Calculated properties

[diffusion Monte Carlo on cohesion (with LDA's fixed nodes, against r2SCAN)] Na₃PO₄ [R3c, no. 161]: DMC correction to the cohesive energy = 0.02 eV atom⁻¹